r²SCAN+SOC predicts that BiIrTh(110) (space group F-43m) (12.0 Å slab) has a surface energy per unit area of 1.09 J m-2.
MACE-MPA-0 (machine-learned potential) predicts that Fe2ScYCGe2 (space group Cm) has a compression modulus of 109 GPa.
HSE06 gives a neutral Cd antisite on the Zr site in Cd3Zr (space group Pm-3m) (supercell size: 32 atoms, chemical potential limit: Cd-rich) (remark: doubtful: it includes the strain energy of another functional's geometry) a ΔEf of 0.27 eV.
r2SCAN predicts that NiCoZr2(100) (space group P2_1/m) (9.8 Å slab) has a density of states N(E) averaged over approximately EF ± 0.2 eV of 0.860 states/eV per atom.
HSE06 predicts that NbTiC(11-20) (space group R3m) (7.7 Å slab) (remark: doubtful: it includes the strain energy of another functional's geometry) has a surface energy per unit area of 3.21 J m-2.
TM gives P substituting for Al in chalcopyrite CuAlS2 (space group I-42d) (1 in 8) (remark: doubtful: it includes the strain energy of another functional's geometry) an energy of substitution of 3.99 eV.
r²SCAN0 gives a Cd-for-Au substitution in Zn2Au2Ba3As4 (space group P-3m1) (sublattice concentration 1/6) a calculated gap between the highest occupied and lowest unoccupied levels of 0.000 eV.
r2SCAN gives a Cr-for-Pt substitution in MnPt (space group P4/mmm) (sublattice concentration 1/16) (remark: doubtful: it includes the strain energy of another functional's geometry) an energy of substitution of 1.68 eV.